First-principles data

- O on the site of a dangling-bond As bonded to one As, one Ga and one In, near the Al₂O₃/As-terminated In₀.₅Ga₀.₅As(001) interface, interface 2: In₀.₅Ga₀.₅As(001)/Al₂O₃, lower In₀.₅Ga₀.₅As face, As termination, 1.3 Å into In₀.₅Ga₀.₅As: HSE (remark: one site in one model; shallow levels aren't counted; the defect moves or rebonds away from this site) stable charge with the Fermi level at the VBM of In0.5Ga0.5As 0.00 e, stable charge with the Fermi level at the CBM of In0.5Ga0.5As -1 e